* HfNbCN in R3m, +4.5% biaxial strain in the (0001) plane: PW91 DOS within ~0.2 eV of EF 0.365 states/eV per atom, mean magnitude of the group velocity on the Fermi surface 6.407 10⁵ m/s
* SbTaC2 in R3m, on the lattice of SbVC2: LDA computed lowest direct bandgap 1.046 eV
* Ga3P2As in P3m1: PBEsol (remark: doubtful) static dielectric constant 13.7
* Eu3Zn6Ge2 in Im-3m: PBE+U maximum spin magnetic moment on a single atom 6.770 μ_B
* Hf3ZrS8 in C2/m, +3% biaxial strain in the (100) plane: PBE+D3(BJ) computed bandgap energy 0.89 eV
* Fe3Co2Ni in P2/m: PBEsol DOS within ~0.4 eV of EF 0.890 states/eV per atom, spin polarization near EF -63.22 %, maximum spin magnetic moment on a single atom 2.785 μ_B
* ZnY6Ag in P-6m2: RPBE atomic volume 28.2 Å^3/atom
* LiAsI4 in C2/m: r2SCAN+D3(BJ) formation energy per atom -0.82 eV/atom